Computed values

| formula | space group | system | theory | remark | result |
|---|---|---|---|---|---|
| TiO2 (amorphous) | - | one H2O molecule, at one cell's bottleneck, centred 1.59 Å from the nearest atom of the undisturbed glass, closest contact H to O 1.38 Å | transition-state theory on r²SCAN+rVV10 | not checked against measurements; a learned potential made the glass; bonds of the glass change; may hold only below about 10^1 Pa; for the intact gas, which may also react with the glass; the gas reacts beyond the saddle; a lower path may be missing; uncertain by an order of magnitude or more; a real film may be far more permeable | log_10 of the 25 °C dilute-gas permeability through that cell, expressed in mol s⁻¹ m⁻¹ Pa⁻¹ -52.9 |
| polar orthorhombic Hf0.5Zr0.5O2 whose cation sites are 6.25% La and 3.12% Si, with 1.56% of the O sites vacant to compensate | - | stress-free, one quasi-random Zr15Hf14La2SiO63 cell, uniform polarization reversal with the polar and spacer layers swapping roles | HSE06 on r²SCAN+rVV10 geometries | includes an atom's hop to another site | calculated electronic band gap (at the transition state) 5.42 eV |
| amorphous In-Ga-Zn oxide (In:Ga:Zn = 2:2:1) | - | In atom (bonded to 6 O; 2.92 Å from the defect) at interstitial H (charge -1; as H on metal; nearest metals In at 1.8 Å, Ga at 2.7 Å, In at 2.9 Å, Ga at 3.3 Å and Ga at 3.7 Å) | LAK on r²SCAN geometries | such values missed their lab check, which had only other elements; a learned potential made the glass; usually not the lowest form at this charge; includes a lasting rearrangement of the glass | ¹¹⁵In quadrupole coupling C_Q (eQV_zz/h) -279 MHz |
| TiB2 | P6/mmm | O migration by the interstitial mechanism, in the fastest direction, within the (001) plane, under 1 bar each of H2O and H2, as if the solution stayed dilute and no compound formed | r²SCAN + harmonic transition-state theory | not checked against measurements | log10 permeability in atoms/(m·s) at 100 °C -55.0; log10 permeability in atoms/(m·s) at 400 °C -21.6; log10 permeability in atoms/(m·s) at 800 °C -6.0 |
| HCl/RuO2(110), clean surface | - | coverage 0.85 per nm², reacted: split into Cl (on Ru) and H (on O), 1 Cl-H bond opened | RPBE | the same calculation in r2SCAN+rVV10 missed its lab check; the slab's magnetism is unchecked | reactive adsorption energy relative to the gas-phase molecule (negative = exothermic) -1.43 eV |
| GeTeZr | #129 | r2SCAN structure | r²SCAN + spin-orbit coupling + Boltzmann transport with a constant mean free path | the same calculation in r2SCAN missed its lab check; so anisotropic that a polycrystal's value can lie far from the mean | ordinary R_H at 295 K (H ∥ a, low-field limit, negative if electron-like) -21.6 ×10⁻¹⁰ m³/C; weak-field ordinary Hall constant at 295 K for a c-axis field (positive if hole-like) 1.81 ×10⁻¹⁰ m³/C; directional mean of the ordinary Hall coefficient for ω_cτ ≪ 1 at 295 K (R_H < 0 for electrons) -13.8 ×10⁻¹⁰ m³/C |
| α-Ga2O3 | - | C-for-Ga substitution, charge +1, C relaxed off the site, no free-carrier scattering, averaged over directions | PBEsol (partly with r²SCAN force constants) + T-matrix and Boltzmann transport | the same calculation in r2SCAN missed its lab check on dopants that give free carriers; the defect's scattering is probably a little low | critical defect concentration for a 10% drop in κ_L at room temperature 4.2e+19 cm⁻³; critical defect concentration for a 50% drop in κ_L at room temperature 6.3e+20 cm⁻³ |
| atomic F on AlN(0001) with a 3:1 mix of NH2 and NH3 on the top-layer Al atoms | - | coverage 1.00 per nm² | r²SCAN+rVV10 | the slab has an unscreened polarization field | net Bader charge of the adsorbate -0.81 e; ΔE_vac on adsorption 0.94 eV; adsorbate spin magnetic moment from Hirshfeld partitioning (absolute value) 0.00 Bohr magnetons |
| amorphous phase of In-Ga-Zn-O with 10:1:1 cation stoichiometry | - | O atom (of a hydroxyl; neighbours In at 2.29 Å (which has 6 O), In at 2.34 Å (6 O), In at 2.43 Å (6 O); H at 0.974 Å; 0.97 Å from the defect) at interstitial H (charge +1; as a hydroxyl; nearest metals In at 2.6 Å, In at 2.7 Å, In at 2.7 Å, Ga at 2.9 Å and In at 3.0 Å), 1 eV broadening, energy scale calibrated to ZnO's measured peak | r²SCAN with half a core hole | such values missed their lab check; a learned potential made the glass | X-ray absorption onset E_onset at the O K edge (0.25 Mb criterion) 533.45 eV; E_centroid (O K-edge XAS, 528–548 eV) 539.49 eV; location of the 1st of 2 maxima in the O K-edge absorption cross-section 536.6 eV; hν at the 2nd of 2 O K-edge absorption maxima 544.4 eV |
| gas-phase dissociation iPrOH → (CH3)2COH + H | - | parent molecule: isopropanol | CCSD(T)//ωB97X-D3(BJ) | not checked against measurements | bond strength (BDE, 0 K) 3.99 eV |
| amorphous Al3O3N | - | reaction Al-N + H2O → Al-OH + H-N of one molecule with one Al-N bond, at one 1.87 Å bond picked for a low transition state, with the attacked Al bonded to 3 O and 1 N, and the leaving N to 4 Al at angles of 87°, 116° and 129° to the bond | transition-state theory on r²SCAN+rVV10 | not checked against measurements; a learned potential made the glass; other bonds change too; may be several orders of magnitude too high; the search is unsure in glasses with a metal; includes the molecule's move from another atom, where it may react more easily; rough, as the saddle's unstable mode wasn't resolved; the attacked bond doesn't fully break; no tunnelling or back reaction | log₁₀ k (k in s⁻¹, from the reactant complex, 25 °C) 6.0 |
| amorphous phase of In-Ga-Zn-O with 1:3:2 cation stoichiometry | - | H atom (neighbours Zn at 1.85 Å (which has 4 O); nearest O at 2.33 and 2.50 Å) with the most spin in its sphere at interstitial H (charge 0; as H on metal; nearest metals Zn at 1.9 Å, Zn at 2.5 Å, Ga at 2.5 Å, Zn at 2.7 Å and Ga at 3.0 Å) | LAK on r²SCAN geometries | a learned potential made the glass; the structure isn't a minimum in HSE06; this form is never the stable one in HSE06 | ¹H isotropic hyperfine coupling constant 1087 MHz; A_min(¹H) (hyperfine principal value of smallest magnitude) 1084 MHz; principal hyperfine parameter A_ii of ¹H (second largest in magnitude) 1087 MHz; ¹H hyperfine interaction along the principal axis of strongest coupling 1090 MHz |
| HfO4Zr | #7 | N-for-O substitution paired with a vacant O site, polar orthorhombic phase, Hf and Zr in alternate (001) planes, charge +3, on the O site with 2 Hf at 2.04 to 2.14 Å and 1 Zr at 2.17 Å and the O site with 2 Zr at 2.03 to 2.16 Å and 1 Hf at 2.13 Å | DFT (r2SCAN) | such values missed their lab check, which had only other elements; the frozen core may make Hf's shifts 10 to 20% too large | initial-state Hf 4f BE shift vs. pristine bulk (one atom, 1.8 Å from defect center) 0.32 eV; initial-state Hf 4f BE shift vs. pristine bulk (one atom, 2.7 Å from defect center) 0.36 eV |
| monoclinic HfO2 | - | Ti-for-Hf substitution paired with a vacant O site, charge 0, spin 1, on the O site with 3 Hf at a mean 2.08 Å, about C1 symmetry, nucleus: Ti with 6 O at 2.04 to 2.26 Å, part of the defect and with the most spin | r²SCAN on HSE06 geometries | - | integrated spin magnetization in the atom's Voronoi volume 1.270 electrons |
| clean Ru(0001) | - | F atom (bonded to W; F-W 1.88 Å) of intact adsorbed WF6, coverage 0.99 per nm² | r²SCAN ΔSCF on r²SCAN+rVV10 geometries | not checked against measurements | F 1s core-level shift (CLS) from F bound to W in gas-phase WF6 after conversion to the vacuum scale by adding the adsorbate-free surface's work function -5.04 eV; initial-state component of the F 1s binding energy shift with respect to F bound to W in gaseous WF6, vacuum-referenced by adding the adsorbate-free surface's work function -2.30 eV; electronic relaxation part of the work-function-corrected fluorine 1s XPS shift vs. F attached to W in WF6 vapour (Φ of the adsorbate-free surface added) -2.74 eV |
| Si0.5Ge0.5(100), with OH on each dimer's Si and H on its Ge, on alternate sides of the row | - | reaction OH* + aniline → NHPh* + H2O, 1.22 nm² cell | ωB97M-V//r²SCAN+rVV10 | not checked against measurements; one random arrangement of the alloy | ΔE_r for forming the adsorbed products from the non-interacting reactants -0.60 eV; ΔE_r for non-interacting reactants going to non-interacting products 0.03 eV; by-product desorption energy 0.63 eV |
| amorphous Si3N4 with 4.3 NH2 and 4.3 NH per nm² | - | etch step (*N)SiF3 + HF(g) + H2O(g) → *NH + H2O(g) + SiF4(g) (HF breaking the last Si-N back bond, with H2O as the proton's relay; once the site has reacted with 2 HF; the site also has a dative bond to *NH2), at the Si that starts bonded to F at 1.61, F at 1.61, F at 1.63, N at 1.72 and N at 2.15 Å, whose 1.72 Å bond breaks, 1.16 nm² cell | r²SCAN+rVV10 | its edge-sharing tetrahedra may be unusually reactive; one patch of a glass that a learned potential made; one site of one small amorphous model; the surface is metastable, as it has a lower form | vibrational zero-point energy of the separated products relative to that of the separated reactants 0.06 eV |
| clean Mo(110) | - | C atom (bonded to O, and to 3 Mo of the surface) of intact adsorbed CO, coverage 0.89 per nm² | PBEsol ΔSCF on r²SCAN+rVV10 geometries | not checked against measurements | C 1s core-level shift (CLS) from C bound to O in gas-phase CO after conversion to the vacuum scale by adding the adsorbate-free surface's work function -6.84 eV |
| the gas-phase ligand exchange Si(CH3)3(N(CH3)2) + AlCl3 → SiCl(CH3)3 + Al(N(CH3)2)Cl2 | - | - | ωB97M-V//ωB97X-D3(BJ) | not checked against measurements | reaction enthalpy ΔH_r (298 K) -4.8 kJ mol⁻¹; reaction Gibbs energy Δ_rG at 100 °C and 1 bar -3.5 kJ mol⁻¹; reaction Gibbs energy Δ_rG at 200 °C and 1 bar -3.4 kJ mol⁻¹; reaction Gibbs energy Δ_rG at 300 °C and 1 bar -3.4 kJ mol⁻¹; reaction Gibbs energy Δ_rG at 400 °C and 1 bar -3.3 kJ mol⁻¹ |
| inward diffusion of H at the Al-terminated Al3Ta(110) surface | - | the most weakly bound atom of an adsorbed layer of 10.0 H atoms/nm² (7 per cell), with the others left on the surface, from its most stable site on the surface to that up to 2.15 Å deep | r²SCAN+rVV10 on rescaled rev-vdW-DF2 geometries | not checked against measurements | energy barrier for the entire pathway, neglecting zero-point vibrational energy 1.03 eV |
| electron-impact ion-pair formation from gas-phase C3F3 yielding CF2⁺ and C2F⁻ | - | parent molecule: trifluoropropargyl radical | B2GP-PLYP-D3(BJ)//ωB97X-D3(BJ) | not checked against measurements | minimum energy thermochemically required for the reaction at 0 K 12.13 eV |
| Al(CH2CHCH2)(C2H5) adsorbed on the Al/Ni termination of NiAl(110) | - | - | rev-vdW-DF2 | - | minimum bond length from adsorbed-species aluminum to surface nickel 2.43 Å; shortest bond between an Al atom of the adsorbate and an Al atom of the surface 2.87 Å; minimum bond length from adsorbed-species carbon to surface aluminum 2.35 Å; d_max(Al-C) within the adsorbate 2.09 Å; length of the longest C-C bond within the adsorbed species 1.53 Å |
| rhombohedral perovskite AlLaO3 | - | H interstitial, charge +1, atom: Al with 6 O at 1.81 to 2.07 Å, 2.0 Å from the defect | HSE06 ΔSCF on r²SCAN geometries | such values missed their lab check, which had only other elements | Al 2p core-level binding energy shift from the defect-free crystal 0.37 eV |
| one molecule of H2S on freestanding holey graphene with one carbon hexagon removed and the 6 C atoms bordering the hole exchanged for N | - | dissociated and chemisorbed | r²SCAN+rVV10 | one such state, which may not be the lowest | maximum displacement of the membrane atoms 0.42 Å; net spin magnetisation 0.00 Bohr magnetons |